First-principles data

Formula & Symmetry & Functional & Remark & Result \\
\hline
HfNbSnB & P-6m2 & DFT (r2SCAN) & - & formation energy -0.57 eV per atom \\
manganese iron arsenide MnFeAs & P-62m & DFT-PBE & - & magnetic moment 1.48 μB per atom \\
UPS & P4/nmm & DFT-PBEsol & - & energy to lift an f electron into the empty bands, in the Hubbard-I limit 0.1 eV \\
InTeI & P21/c & hybrid DFT (HSE06) & - & calculated least direct gap 2.31 eV \\
hexagonal CoBaO3 & - & DFT (r2SCAN) & the magnetic order is undecided & magnetic moment 0.20 μB per atom \\
potassium copper palladium chloride K2CuPdCl6 & P21/m & r2SCAN+rVV10 & - & energy above competing phases 45 meV/atom \\
sodium lead iron oxide NaPb2FeO6 & Pm & r2SCAN+U & - & formation energy -1.32 eV per atom \\
Ti5MoSb2 & I4/mcm & DFT (r2SCAN) & - & formation energy -0.38 eV per atom \\
TiOsP & P4/nmm & r2SCAN+rVV10 & - & formation energy -0.71 eV per atom \\
Al2CaSr5O8F2 & Fmm2 & DFT (r2SCAN) & - & magnetic moment 0.00 μB per atom \\
Ta2O4ICl & C2/m & r2SCAN+rVV10 & - & density 6.82 g/cm³; energy above competing phases 4 meV/atom; cohesive energy 6.38 eV/atom \\
MnAsO4·H2O & C2/c & r2SCAN+U & - & bulk modulus 63 GPa \\
Ni3O5B & P2/m & DFT (r2SCAN) & - & volume 9.0 Å³ per atom \\
CoMnSe4 & P2/m & DFT (r2SCAN) & the magnetic order is undecided & largest atomic moment 4.08 μB; magnetisation 0.23 T; size of the spin polarisation at Fermi level 41 %; lead of parallel spins over the best other order 0.0 meV per magnetic atom \\
barium yttrium palladium oxide BaY2PdO5 & P4/mbm & r2SCAN+rVV10 & - & magnetic moment 0.00 μB per atom \\
vanadium phosphide VP4 & C2/c & r2SCAN+rVV10 & - & formation energy -0.46 eV per atom \\
MnTeO3 & Pnma & DFT-PBEsol & - & density 6.17 g/cm³ \\
nickel platinum chloride NiPtCl6 & R3 & r2SCAN+rVV10 & - & shear modulus 13 GPa; Young's modulus 34 GPa \\
uranium molybdenum germanide U2Mo3Ge4 & P21/c & DFT (r2SCAN) & - & formation energy -0.33 eV per atom \\
KH3C2O6 & R-3 & r2SCAN+rVV10 & - & density 2.09 g/cm³; energy above competing phases 11 meV/atom; cohesive energy 4.80 eV/atom \\
TlLu(SeO4)2 & P-3m1 & DFT (r2SCAN) & - & calculated band gap 4.70 eV \\
potassium copper oxide K8Cu3O8 & P-1 & DFT (r2SCAN) & - & density 3.43 g/cm³; energy above competing phases 47 meV/atom; cohesive energy 3.33 eV/atom \\
Ca2SrH4Te & P4/mmm & hybrid DFT (HSE06) & - & calculated band gap 1.08 eV \\
erbium rhodium silicide ErRhSi & Pnma & DFT (r2SCAN) & - & formation energy -1.15 eV per atom \\